| crystal | functional | bulk modulus [GPa] |
|---|---|---|
| L12 Pd3Y | PET-OMAD-S (machine-learned potential) | 137 |